Simulation summary

crystal & symmetry & case & theory & remark & result \\
\hline
BaSrHf2O6 & I-42m & - & PBE & - & a-axis length 5.869 Å; cell parameter along the c axis 8.400 Å; D$_{calc}$ 7.782 g/cc; average nearest-neighbor distance ⟨d$_{NN}$⟩ 2.228 Å; closest atom–atom distance 2.100 Å \\
LaY$_3$O$_6$ (010) & Cm & 5.5 Å thick film & PBE & doubtful: it includes the strain energy of another functional's geometry & surface energy σ 1.3 J/m² \\
Mo$_4$GaS$_8$ (001) & F-43m & 9.7 Å thick film & PBEsol & - & magnetization M 0.0 Bohr magnetons per atom \\
Pt2Ag2MgPb & Imm2 & - & LDA & - & computed bandgap 0.0 eV \\
BiSbSeTe$_2$ & - & 2D slab & PBE & - & computed bandgap 0.7 eV \\
HfZr$_3$O$_8$ & Pmm2 & neutral O vacancy defect (site 2 of 6), 24-atom supercell, elemental reference states & PBE & doubtful: it includes the strain energy of another functional's geometry & formation energy E$_f$ 5.8 eV \\
Mn2SbPSe6 & R3 & sheet, 1 layer & rVV10 & - & D(E) averaged from about 0.2 eV below to about 0.2 eV above E$_F$ 0.341 states/eV per atom; spin polarisation near the Fermi level 94.33 %; maximum site-projected spin moment 3.663 Bohr magnetons \\
Al$_3$AsSb$_2$ (010) & Imm2 & 12.7 Å thick film & PBE+D3 & doubtful: it includes the strain energy of another functional's geometry & surface energy σ 0.7 J/m² \\
Au$_3$Ag$_4$In$_5$ & Cm & - & PBE & doubtful: it includes the strain energy of another functional's geometry & enthalpy of formation -0.1 eV/atom \\
Zn$_4$TeSe$_2$O & P-42m & - & MACE-MPA-0 (machine-learned potential) & - & cell volume per atom 21 Å³ per atom \\
PdPtTe$_2$ (010) & P2$_1$/m & 4.0 Å thick film & rev-vdW-DF2 & - & D(E) averaged from about 0.2 eV below to about 0.2 eV above E$_F$ 0.498 states/eV per atom \\
TiMo$_5$ & P4/mmm & - & PBE & - & a-axis length 3.157 Å; cell parameter along the c axis 9.523 Å; D$_{calc}$ 9.232 g/cc; average nearest-neighbor distance ⟨d$_{NN}$⟩ 2.726 Å; closest atom–atom distance 2.712 Å \\
SrAl$_4$O$_7$ & C2/c & neutral Sr self-interstitial, 24-atom supercell, elemental reference states & PBE & doubtful: it includes the strain energy of another functional's geometry & formation energy E$_f$ 2.6 eV \\
Ni$_2$GeSi (010) & Pmc2$_1$ & 5.8 Å thick film & PBE & - & surface energy σ 1.9 J/m² \\
SnGe$_5$N$_8$ & Pm & - & PBE & doubtful: it includes the strain energy of another functional's geometry & enthalpy of formation 0.1 eV/atom \\
Mg$_3$ZnO$_4$ & P4/mmm & P at the O position (site 3 of 3), (001)-oriented, in-plane biaxial strain of +1.6%, 1 of 16 sites doped & PBE & - & a-axis length 4.341 Å; cell parameter along the c axis 4.339 Å; average distance from the dopant site to its 6 nearest neighbors 2.333 Å; change in average atomic volume 2.698 % \\